First-principles data

Within PBEsol, Al4As2BSb3 (Cm, monoclinic) is found to have a mean nearest-neighbor distance dNN(Sb) of 2.435 Å and a mean nearest-neighbor distance dNN(As) of 2.275 Å.